Calculated properties

With DFT (r2SCAN), we obtain for the (101) surface of TiIrSi (space group Pnma) a work function of 4.18 eV.
With DFT (r2SCAN), we obtain for the (010) surface of BaMg2Au3 (space group Cmcm) a work function of 3.20 eV.
With DFT (r2SCAN), we obtain for the (10-10) hexagonal Hf5BSb3 surface (space group P63/mcm) a work function of 4.09 eV.
With DFT (r2SCAN), we obtain for the (105) tetragonal Ni2LiP2 surface (space group I4/mmm) (no spin) a work function of 4.29 eV.
Calculations on the (110) cubic V3Te surface (space group Pm-3n) with DFT (r2SCAN) yield a work function of 4.00 eV.
Calculations on the (101) orthorhombic CoMnSi surface with DFT (r2SCAN) yield a work function of 4.38 eV.
Calculations on the (110) surface of Mg2PdAg (space group P4/mmm) with DFT (r2SCAN) yield a work function of 4.06 eV.
Calculations on the (11-28) hexagonal NiYP surface (space group P63/mmc) (no spin) with DFT (r2SCAN) yield a work function of 3.49 eV.
Calculations on the (001) surface of V2Cu (space group P21/m) with DFT (r2SCAN) yield a work function of 4.71 eV.
Calculations on the (010) orthorhombic Ti3CBi surface (space group Cmcm) with DFT (r2SCAN) yield a work function of 4.24 eV.
Calculations on the (21-31) surface of SrCu3Si2 (space group P6/mmm) with DFT (r2SCAN) yield a work function of 3.36 eV.
With DFT (r2SCAN), we obtain for the (111) tetragonal Ag2PdY surface (space group I4/mmm) a work function of 3.78 eV.
Calculations on the (100) orthorhombic Ga2Ca5N4 surface (space group Cmce) with DFT (r2SCAN) yield a work function of 2.55 eV.
With r2SCAN+rVV10, we obtain for the (110) cubic OsSc2Li surface (space group Fm-3m) a work function of 3.78 eV.
With r2SCAN+rVV10, we obtain for the (041) surface of ZrTa2C (space group Cmmm) a work function of 3.27 eV.
With DFT (r2SCAN), we obtain for the (111) cubic GaCu3 surface (space group Pm-3m) a work function of 4.83 eV.
Calculations on the (0001) trigonal Co4Fe3Ge2 surface (space group P-3m1) with DFT (r2SCAN) yield a work function of 3.81 eV.
Calculations on the (001) tetragonal Pt9Sc2Sb surface (space group P4/mmm) with r2SCAN+rVV10 yield a work function of 4.46 eV.
With DFT (r2SCAN), we obtain for the (10-1) monoclinic NbHf2C2 surface (space group C2/c) a work function of 3.58 eV.
With DFT (r2SCAN), we obtain for the (131) orthorhombic Sn2La surface (space group Cmmm) a work function of 3.44 eV.
Calculations on the (0001) surface of Nd4C2O (space group R-3m) with r2SCAN+D4 yield a work function of 3.65 eV.
With r2SCAN+rVV10, we obtain for the (111) cubic IrOsHf2 surface (space group Fm-3m) a work function of 3.89 eV.
Calculations on the (111) orthorhombic NiPrGe3 surface (space group Cmmm) (no spin) with DFT (r2SCAN) yield a work function of 3.72 eV.
Calculations on the (130) tetragonal Ti3Si surface (space group P42/n) with DFT (r2SCAN) yield a work function of 3.89 eV.
With r2SCAN+rVV10, we obtain for the (0001) trigonal Sc2C surface (space group P-3m1) a work function of 3.84 eV.
Calculations on the (11-20) surface of Pd2AuTe6 (space group P-31m) with r2SCAN+rVV10 yield a work function of 4.65 eV.
Calculations on the (01-12) surface of Ni2O3 (space group R-3c) with DFT (r2SCAN) yield a work function of 5.58 eV.
Calculations on the (311) surface of NiSi2 (space group Fm-3m) (no spin) with DFT (r2SCAN) yield a work function of 4.99 eV. Measurements on NiSi2 (Fm-3m) find a work function of 5.03 eV.
With DFT (r2SCAN), we obtain for the (21-30) hexagonal Hf2GeP surface (space group P63/mmc) a work function of 4.12 eV.
Calculations on the (001) cubic Sb surface (space group Pm-3m) with r2SCAN+rVV10 yield a work function of 4.26 eV. Measurements on Sb (amorphous) find a work function of 4.55 eV.
With DFT (r2SCAN), we obtain for the (110) tetragonal NiLuBC surface (space group P4/nmm) (no spin) a work function of 3.69 eV.
With DFT (r2SCAN), we obtain for the (32-51) rhombohedral Zn6Ag12Mg surface (space group R-3) a work function of 4.53 eV.